Calculated properties

| Compound | System | Method | Remark | Bader charge on Kr [e] | Maximum host-atom displacement [angstrom] | Host strain energy [eV] |
|---|---|---|---|---|---|---|
| amorphous SiO<sub>2</sub> (OH/Si = 1/6, modeled as Si<sub>36</sub>O<sub>75</sub>H<sub>6</sub>) | one Kr atom, at one cell's lowest site, centred 3.26 Å from the nearest atom of the undisturbed glass, closest contact Kr to O 3.29 Å, at rest | r2SCAN+rVV10 | the glass is a bond-switching model | 0.01 | 0.04 | 0.00 |
| amorphous SiO2 of ordinary density, built by bond switching | one Kr atom, at one cell's lowest site, centred 3.2 Å from the nearest atom of the undisturbed glass, closest contact Kr to O 3.24 Å, at rest | r2SCAN+rVV10 | the glass is a bond-switching model | 0.01 | 0.06 | 0.00 |
| Si<sub>46</sub>N<sub>32</sub>C<sub>26</sub>H<sub>28</sub> model of a-SiCN:H at 21 at% H | one Kr atom, at one cell's bottleneck, in a ring of 8 Si, 4 C and 4 N atoms, centred 1.57 Å from the nearest atom of the undisturbed glass, closest contact Kr to H 2.20 Å, at the transition state | r2SCAN+rVV10 | the glass is a bond-switching model | 0.00 | 0.63 | 1.13 |